Formula  Case  Method  Remark  Initial-state O 1s binding-energy shift (relative to its element's mean in the defect-free film) [eV]  Initial-state O 1s binding-energy shift (relative to the same atom without the defect) [eV]
amorphous ternary oxide containing gallium and zinc in a mole ratio of 5 to 1  O atom (bonded to 2 Ga and 1 Zn; 2.37 Å from the defect) at interstitial H (charge -1; as H on metal; nearest metals Zn at 1.7 Å, Ga at 1.7 Å, Zn at 2.5 Å, Ga at 2.9 Å and Ga at 3.1 Å)  r2SCAN  not checked against measurements; a learned potential made the glass; usually not the lowest form at this charge; without the cell's charged background, about 0.2 eV higher per unit of positive charge; with the core hole its sign may differ  -0.49  -0.43
amorphous mixed oxide of indium, gallium and zinc in the atomic proportions 5:1:6  O atom (bonded to 2 In and 1 Ga; 2.95 Å from the defect) at an O vacancy (charge +2; the missing O was bonded to 2 In and 2 Zn; nearest metals Zn at 2.2 Å, In at 2.2 Å, Zn at 2.6 Å, In at 2.6 Å and Ga at 3.3 Å)  r2SCAN  not checked against measurements; a learned potential made the glass; without the cell's charged background, about 0.2 eV higher per unit of positive charge; with the core hole its sign may differ  0.49  0.20
amorphous In-Zn oxide (In:Zn = 1:2)  O atom (bonded to 2 In and 2 Zn; 2.94 Å from the defect) at an O vacancy (charge +2; the missing O was bonded to 2 In and 2 Zn; nearest metals In at 2.2 Å, Zn at 2.2 Å, In at 2.3 Å, Zn at 2.8 Å and Zn at 3.4 Å)  r2SCAN  not checked against measurements; a learned potential made the glass; without the cell's charged background, about 0.2 eV higher per unit of positive charge; with the core hole its sign may differ  0.62  0.41
amorphous mixed oxide of indium, gallium and zinc in the atomic proportions 3:2:1  O atom (neighbours Ga at 1.97 Å (which has 5 O), In at 2.15 Å (6 O), Zn at 2.16 Å (4 O), Ga at 2.27 Å (5 O); 2.45 Å from the defect) at an O vacancy with one H 3.5 Å away (charge -1; as H on metal; the missing O was bonded to 1 Ga and 3 Zn; the metals nearest to the vacant site are Zn at 1.5 Å, Ga at 1.7 Å, Zn at 2.0 Å, In at 3.3 Å and Ga at 3.5 Å)  r2SCAN  not checked against measurements; a learned potential made the glass; metals trap two of the electrons, and in HSE06 such forms are almost never as stable as charge +1; without the cell's charged background, about 0.2 eV higher per unit of positive charge; with the core hole its sign may differ  0.23  0.46